DFT results

Q: What does DD-PBE0 give for F on O's site in amorphous InGaZnO4 (at an O site originally bonded to Ga at 1.89 Å, Zn at 2.07 Å, In at 2.13 Å, Zn at 2.15 Å) (remark: a learned potential made the glass; not checked against measurements; one site in one model)?
A: The energy of the oxygen vacancy filling reaction with half a molecule of F2 (defect charge 0 unfilled and +1 filled, Fermi level at the conduction band minimum, negative if favoured) is -3.97 eV and the energy of the oxygen vacancy filling reaction with half a molecule of F2 (defect charge +2 unfilled and +1 filled, Fermi level at the conduction band minimum, negative if favoured) is -4.36 eV.